First-principles data

Crystal; Space group; System; Theory; Remark; Result
CsKSSe; #156; -; r2SCAN meta-GGA; -; "lattice parameter along the a axis 5.270 angstrom; lattice parameter c 6.348 angstrom; ρ 3.078 g cm⁻³; average nearest-neighbor distance ⟨d_NN⟩ 2.848 angstrom; average distance between each S atom and its closest neighbour 2.277 angstrom"
gallium monosulfide (GaS); #12; -; r2SCAN+D3(BJ); -; conduction-band effective mass 0.32 m₀
Nb2CN; P-6m2; (11-20) surface, 6.0 Å film; DFT (PBEsol); -; surface formation energy 3.21 J/m^2
hafnium zirconium nitride (HfZr5N6); #189; -; v2-sregTM; -; calculated VBM–CBM gap 0.00 eV
TiSnSe2Te2; P2/m; neutral Se vacancy, 24-atom cell; r2SCAN+D3(BJ); -; "avg. 1NN radial relaxation around the defect (+ outward, − inward) 0.384 angstrom; maximum atomic displacement in the host lattice 0.450 angstrom"
Au2AsPO8; P-4; -; DFT (PBEsol); -; "mean clamped-ion dielectric constant 5.105; direction-averaged n(0) 2.260"
strontium rhodium arsenide (SrRhAs); #194; (11-20) facet, 4.2 Å thick film; DFT-LDA; -; mean density of states in a window of roughly ±0.2 eV centred on E_F 0.928 states/eV per atom
Ag3CuIn8; P422; neutral Ag vacancy (site 3 of 3), 24-atom cell; N12; -; mean density of states in a window of roughly ±0.4 eV centred on E_F 0.412 states/eV per atom
hafnium vanadium oxide (HfVO4); #12; (100) facet, 6.0 Å thick film; vdW-DF-cx; -; IP 4.68 eV
yttrium lutetium oxide (YLuO3); #62; -; DFT (PBEsol); -; volume 13.3 Å^3/atom
orthorhombic copper zinc silicon selenide; -; germanium dopant on a zinc site (Ge_Zn), sublattice concentration 1/4; r2SCAN meta-GGA; -; substitutional energy 1.98 eV
yttrium indium tin bromide (YInSnBr6); #149; (11-20) facet, 11.1 Å thick film; DFT-LDA; -; IP 6.06 eV
Zn4SSe3; P3m1; -; HISS; -; calculated E_g^dir 2.910 eV
Pt-Au-Ga compound Pt2AuGa2; #127; (100) facet, 14.8 Å thick film; r2SCAN+D3(BJ)-ATM; -; surface formation energy 1.50 J/m^2
hafnium titanium molybdenum nitride (HfTi4MoN6); #12; (100) facet, 4.5 Å thick film; r2SCAN meta-GGA; -; surface formation energy 2.90 J/m^2
manganese palladium oxide (MnPdO4); #12; neutral palladium antisite on the manganese site (Pd_Mn), 36-atom simulation cell; RS-DDH; not the ground state; "calculated largest energy gap near the Fermi level 2.234 eV; calculated HOMO-LUMO gap 2.234 eV; M_tot per cell 15 Bohr magnetons; max. atomic spin moment m_s 2.770 Bohr magnetons"
TaNbMo2C2; P3m1; neutral C vacancy (next to 3 Mo and 3 Ta), 24-atom cell; MS-B86bl; -; mean density of states in a window of roughly ±0.4 eV centred on E_F 0.532 states/eV per atom
calcium zirconium oxide (Ca2Zr3O8); #12; -; DFT (PBEsol); -; "isotropic shear modulus μ (Hill approximation) 50.15 GPa; aggregate Young's modulus Y (VRH) 132.4 GPa; Poisson's ratio (Voigt–Reuss–Hill average) 0.320; v_L (polycrystal) 6.581 km s⁻¹; transverse sound velocity v_t of the polycrystalline aggregate 3.384 km s⁻¹"
Cs6Na3Ir3OCl17; #1; -; LC-ωPBE; -; "calculated largest energy gap near the Fermi level 8.062 eV; calculated HOMO-LUMO gap 8.062 eV; max. atomic spin moment m_s 0.576 Bohr magnetons"
Cs2NbBr2I4; I4/mmm; neutral Br interstitial, 36-atom cell, from the pure elements; r2SCAN meta-GGA; -; formation energy -0.02 eV
HgAl2S4; I-4; neutral Hg-on-S antisite, 35-atom cell; r2SCAN meta-GGA; -; "avg. 1NN radial relaxation around the defect (+ outward, − inward) 0.146 angstrom; maximum atomic displacement in the host lattice 0.343 angstrom"
germanium(II) selenide (GeSe); #166; 2D sheet, 1-layer-thick film; DFT-LDA; -; conduction-band effective mass 0.29 m₀
Nb-W-Mo compound Nb3W2Mo4; #164; (10-10) facet, 3.9 Å thick film; DFT (PBEsol); doubtful; mean density of states in a window of roughly ±0.2 eV centred on E_F 1.010 states/eV per atom
Sr-Mg-Ag compound Sr6MgAg; #139; (100) facet, 8.6 Å thick film; MACE-MPA-0 (machine-learned potential); -; surface formation energy 0.32 J/m^2